Calculated properties

With r2SCAN+rVV10 on r2SCAN geometries, we obtain for brittle cleavage along a (0001) sheet of Sc solutes occupying Ru lattice sites in ruthenium (P63/mmc) (3.95 Sc atoms/nm² (1 per 4 primitive surface cells), charge-neutral supercell, cleaved between atomic layers 2.13 Å apart) (remark: not checked against measurements) a change in unrelaxed cleavage energy per Sc atom with respect to the pristine crystal of -0.90 eV, an ideal cleavage strength (rigid separation, estimated at the opening where the r2SCAN stress peaks) of 37.2 GPa and a relative change in peak traction compared with the pure crystal, estimated at the r2SCAN peak opening of -11.4 %.
Calculations on brittle cleavage along a (111) sheet of Sc solutes occupying Cu lattice sites in copper (Fm-3m) (4.52 Sc atoms/nm² (1 per 4 primitive surface cells), charge-neutral supercell, cleaved between atomic layers 2.06 Å apart) with PBEsol on rescaled r2SCAN geometries (remark: not checked against measurements) yield a change in unrelaxed cleavage energy per Sc atom with respect to the pristine crystal of -0.36 eV, an ideal cleavage strength (rigid separation, estimated at the opening where the r2SCAN stress peaks) of 21.2 GPa and a relative change in peak traction compared with the pure crystal, estimated at the r2SCAN peak opening of -10.4 %.